DFT results

[PBEsol] diffusion of the pair of substitutional Mg and a vacancy on Si sites along the (114)[1-10] symmetric tilt grain boundary in C11b MoSi2 (remark: not checked against measurements; may be too low, as the bulk's cell is small): segregation energy from the same defect in bulk MoSi2 (negative if bound) = -4.19 eV